r2SCAN+D3(BJ) gives MgGeP2 (I-42d) (+2.4% uniaxial strain along [001], other dimensions held) a strain energy per atom of 3.382 meV/atom and a uniaxial stress σ (positive in tension) of 2.069 GPa. LDA gives Cu1 Ti3 (Fm3̄m) a DOS near E_F (about ±0.2 eV) of 1.493 states/eV per atom, a ⟨v_F⟩ of 2.018 10⁵ m/s and a max. atomic spin moment m_s of 0.000 Bohr magnetons.